Simulation summary

Crystal; System; Method; Remark; Result
one H sitting in an O vacancy of amorphous In-Zn oxide having In:Zn = 1:5; average over sites; HISS; "a learned potential made the glass; not checked against measurements; leaves out levels buried in the valence band, so may be too shallow; some of its traps are shallow in r2SCAN, and may ionise in a larger cell"; ε_def − E_CBM (occupied Kohn-Sham level), q = -1 -0.89 eV
H interstitial in amorphous In-Zn-O (In:Zn = 5:1); average over sites; HISS; "a learned potential made the glass; not checked against measurements; leaves out levels buried in the valence band, so may be too shallow; some of its traps are shallow in r2SCAN, and may ionise in a larger cell"; filled Kohn-Sham defect level relative to the conduction band minimum (charge -1, as a hydroxyl beside two trapped electrons) -0.92 eV
one H sitting in an O vacancy of amorphous In-Ga oxide having In:Ga = 1:2; average over sites; DD-PBE0; "a learned potential made the glass; not checked against measurements; leaves out levels buried in the valence band, so may be too shallow; some of its traps are shallow in r2SCAN, and may ionise in a larger cell"; ε_def − E_CBM (occupied Kohn-Sham level), q = -1 -2.10 eV
one H substituting for O in amorphous In-Ga-Zn oxide (In:Ga:Zn = 5:1:3); average over sites; HSE06; "a learned potential made the glass; not checked against measurements; leaves out levels buried in the valence band, so may be too shallow; some of its traps are shallow in r2SCAN, and may ionise in a larger cell"; ε_def − E_CBM (occupied Kohn-Sham level), q = -1 -0.70 eV
vacant O site in amorphous In–Ga–Zn oxide (In:Ga:Zn = 2:1:1); mean of 3 O sites, each with 2 In + 1 Ga nearest neighbours; HSE06; "a learned potential made the glass; probably too shallow; leaves out levels buried in the valence band; some of its traps are shallow in r2SCAN, and may ionise in a larger cell"; ε_def − E_CBM (occupied Kohn-Sham level), q = 0 -1.57 eV
one H substituting for O in amorphous In-Ga-Zn oxide (In:Ga:Zn = 1:1:2); mean over 4 sites with 2 In and 2 Zn nearby; HSE06; "a learned potential made the glass; not checked against measurements; leaves out levels buried in the valence band; some of its traps are shallow in r2SCAN, and may ionise in a larger cell"; ε_def − E_CBM (occupied Kohn-Sham level), q = -1 -0.93 eV
hydrogen substituting for oxygen (H_O) in amorphous InGaZnO₄ generated with a cooling rate of 270 K/ps; average over sites; HSE06 (relaxed in HSE06); "a learned potential made the glass; not checked against measurements; leaves out levels buried in the valence band, so may be too shallow; some of its traps are shallow in r2SCAN, and may ionise in a larger cell"; ε_def − E_CBM (occupied Kohn-Sham level), q = -1 -1.00 eV
oxygen vacancy in amorphous mixed Ga–Zn oxide, metal ratio Ga:Zn = 5:1; average over sites; r2SCAN; "a learned potential made the glass; probably too shallow; leaves out levels buried in the valence band, so may be too shallow"; ε_def − E_CBM (occupied Kohn-Sham level), q = 0 -1.65 eV
one H substituting for O in amorphous In-Ga-Zn oxide (In:Ga:Zn = 1:4:1); mean over 6 sites with 1 In and 2 Ga nearby; HSE06; "a learned potential made the glass; not checked against measurements; leaves out levels buried in the valence band; some of its traps are shallow in r2SCAN, and may ionise in a larger cell"; ε_def − E_CBM (occupied Kohn-Sham level), q = -1 -1.30 eV
oxygen vacancy in amorphous mixed In–Ga oxide, metal ratio In:Ga = 3:1; mean of 3 O sites, each with 1 In + 2 Ga nearest neighbours; HSE06; "a learned potential made the glass; probably too shallow; leaves out levels buried in the valence band; some of its traps are shallow in r2SCAN, and may ionise in a larger cell"; ε_def − E_CBM (occupied Kohn-Sham level), q = 0 -1.19 eV
an O vacancy in amorphous In2O3; mean over 8 sites with 3 In around the O site; HSE06; "a learned potential made the glass; probably too shallow; leaves out levels buried in the valence band; some of its traps are shallow in r2SCAN, and may ionise in a larger cell"; ε_def − E_CBM (occupied Kohn-Sham level), q = 0 -0.74 eV
oxygen vacancy in amorphous mixed In–Ga oxide, metal ratio In:Ga = 1:5; average over sites; HSE06; "a learned potential made the glass; probably too shallow; leaves out levels buried in the valence band, so may be too shallow"; ε_def − E_CBM (occupied Kohn-Sham level), q = 0 -2.01 eV